Formula  Case  Method  Remark  Result
β-Si₃N₄(0001) with 6.0 NH₂/nm² and 6.0 NH/nm²  band of the scissor of NH2 bonded to Hf and Si (mixed with the scissor of NH2 bonded to Hf; 3 modes per cell) at the reacting site before the step N-HfCl(NH2)2* + NH3 → N-Hf(NH2)3* + HCl (earlier: HfCl4 binds at N-H and loses Cl as HCl, then NH3 replaces the grafted group's Cl with NH2, releasing HCl (twice)), simulation cell of 1.5 nm²  PBEsol  such values missed their lab check in r2SCAN+rVV10  intensity-weighted average harmonic wavenumber 1499 cm-1
hydroxylated (101) face of α-cristobalite SiO₂ with 4.9 OH nm⁻² present as single silanols  band of the O-H stretch of hydrogen-bonded OH bonded to Si (one mode per cell) at the reacting site before the step Hf-O-H* + Ti(OMe)4 → Hf-O-Ti(OMe)3* + MeOH (earlier: HfCl4 binds at O-H and loses Cl as HCl, then H2O replaces the grafted group's Cl with OH, releasing HCl (three times)), simulation cell of 1.6 nm²  r²SCAN+rVV10  such values missed their lab check in r2SCAN+rVV10  harmonic frequency 3357 cm-1; harmonic frequency ω of the deuterated analog (D for H) 2453 cm-1